Simulation summary

Pt2Ni, (0001) film, about 13 Å thick ({111} on the underlying cubic axes), with Pd for the outermost Pt | DFT (LDA) | work function 5.4 eV
MoRu$_4$ [P$\bar{6}$m2], Co atom occupying a Ru lattice site (site 3 of 5), 4.17% Co | DFT-PBEsol | N(E) within ~0.4 eV of E$_F$ 0.942 states/eV per atom
PtCuAl$_2$(001) surface [P2$_1$], 9.6 Å film | AM05 (remark: doubtful: it includes the strain energy of another functional's geometry) | surface formation energy 1.6 J m-2
ordered Mg$_{0.5}$Zn$_{0.5}$O [R$\bar{3}$m], neutral missing Zn atom, under +2.4% of biaxial strain in the (0001) plane ({111} on the underlying cubic axes), 28-atom cell | DFT-PBEsol | average displacement of first-nearest-neighbor atoms away from the defect site 0.159 angstrom | largest host-atom relaxation distance 0.164 angstrom
TaWS$_4$ [Pmma], two-dimensional (2D) nanosheet, 1 layer | optB88-vdW | work function 6.0 eV
Cs$_2$FI [R$\bar{3}$m] | HSE06@PBE | computed VBM–CBM gap 4.5 eV
In$_3$P$_2$As(11$\bar{2}$0) surface [P3m1], 8.3 Å film | DFT (LDA) | ionization potential (IP) 5.3 eV
TiSiC2 [P63mc] | PET-OMat-S (machine-learned potential) | ΔE$_f$ -0.1 eV atom⁻¹
MnP-type palladium monogermanide(010) surface, 3.6 Å film | DFT-PBE | surface formation energy 0.9 J m-2
ordered Sn$_{0.4}$Ge$_{0.3}$Si$_{0.3}$ [Imm2], Al atom occupying a Sn lattice site (next to 2 Si and 2 Sn), 25% Al | DFT-PBE | N(E) within ~0.4 eV of E$_F$ 0.169 states/eV per atom
ordered W$_{0.5}$Mo$_{0.5}$Si$_2$ [Cmmm] | DFT-PBE | V/N 14 Å3/atom
L12 PdCu$_3$(111) surface, 8.6 Å film | DFT-PBE | mean nearest-neighbour distance 2.597 angstrom | vertical distance between the film's topmost and bottommost nuclei 6.452 angstrom | minimum atomic pair distance r$_{min}$ 2.582 angstrom
Li$_2$CuGe [F$\bar{4}$3m] | revPBE+D3(BJ) | computed VBM–CBM gap 0.0 eV
NbSSe [P-6m2], neutral Se vacancy, 24-atom cell | GFN1-xTB (tight binding) | N(E) within ~0.4 eV of E$_F$ 0.980 states/eV per atom
C40 TaSi2 [P6422] | DFT (LDA) (remark: doubtful: it includes the strain energy of another functional's geometry) | ΔE$_f$ -0.6 eV atom⁻¹; vs observed: formation enthalpy = -119 kJ/mol (298 K)
Ga3AsSb2 [P3m1] | DFT-PBE (remark: doubtful) | N(E) within ~0.2 eV of E$_F$ 0.030 states/eV per atom